Q: What does MACE-MPA-0 (machine-learned potential) give for In3Al2P5 in R3m?
A: The cell volume per atom is 24.1 A^3/atom.

Task: estimate the r2SCAN result for tetragonal Hf2SnSiO8 in No. 119 (biaxial ε∥ = -1.5%, (110) plane).
Answer: cell volume per atom 11.7 A^3/atom

Q: What does PET-OMat-S (machine-learned potential) give for orthorhombic CuZr in No. 63 (biaxial ε∥ = -3%, (100) plane)?
A: The cell volume per atom is 17.3 A^3/atom.

Q: What does GFN1-xTB (tight binding) give for trigonal ordered W0.5Mo0.5Se2 in No. 164 ([11-20] axis strained uniaxially by -1%)?
A: The cell volume per atom is 19.2 A^3/atom.

Task: estimate the PET-OMAD-S+D3(BJ) (machine-learned potential) result for trigonal LaYO3 in No. 156 ([0001] axis strained uniaxially by +1.5%).
Answer: cell volume per atom 14.6 A^3/atom

Q: What does MACE-MPA-0 (machine-learned potential) give for tetragonal ordered CdS0.5Se0.5 in No. 115?
A: The cell volume per atom is 28.2 A^3/atom.

Task: estimate the SevenNet-l3i5 (machine-learned potential) result for monoclinic OsFeSb3As in No. 6.
Answer: cell volume per atom 19.6 A^3/atom

Task: estimate the PBE result for Ti3Si3N8 in Pm.
Answer: cell volume per atom 12.3 A^3/atom

Q: What does PBEsol give for monoclinic In2GaN3 in No. 8?
A: The cell volume per atom is 14.0 A^3/atom.

Q: What does rev-vdW-DF2 give for trigonal Sn4C3Ge in No. 156 (8 GPa)?
A: The cell volume per atom is 17.6 A^3/atom.

Q: What does PBE give for trigonal PbMg2Se3 in No. 164?
A: The cell volume per atom is 23.8 A^3/atom.

Q: What does MACE-MPA-0 (machine-learned potential) give for trigonal IrCo2 in No. 156 ([1-100] axis strained uniaxially by -1%)?
A: The cell volume per atom is 12.3 A^3/atom.